Experimentally, unstrained Fe (Im-3m) has a saturation moment per atom of 2.22 μB (from saturation magnetisation). LDA (VWN) predicts that alpha-Fe (under biaxial strain of +2% in the (110) plane) has a net spin moment of 2.10 μB/atom.
DFT (r2SCAN) predicts that BaCuCrAs2 in I-4m2 (spins parallel) has a net spin moment of 0.60 μB/atom.
DFT (LDA) gives FePt3Cu2 in P4/mmm a net spin moment of 0.65 μB/atom.
DFT-PBEsol gives Mn3Co4Pb in P4/mmm a net spin moment of 1.63 μB/atom.
Measurements on FePd3 (Pm-3m) find a saturation moment per atom of 1.1 μB (Cu3Au type, polycrystal, atomically ordered, extrapolated to 0 K, magnetisation). DFT-PBEsol gives L12 FePd3 a net spin moment of 1.08 μB/atom.
rev-vdW-DF2 predicts that MnAlCl6 in C2/m has a net spin moment of 0.50 μB/atom.
DFT (r2SCAN) gives FePt2Mn in Pmmm (remark: not the ground state) a net spin moment of 2.04 μB/atom.
hybrid DFT (HSE06) gives Ba2NiWO6 in Fm-3m a net spin moment of 0.20 μB/atom.